We ran r²SCAN on W3Mo2S7Se3 in Cm and found that its theoretical band gap is 1.04 eV.

We ran r²SCAN on Ti2C in P-62m and found that its theoretical band gap is 0.00 eV.

We ran TASK on a 2D slab of Nb3SBr7 in P3m1 (2-layer slab) and found that its theoretical band gap is 0.28 eV.

When YScTa2Ir4P4 in Pm is calculated with LDA, the theoretical band gap is 0.43 eV.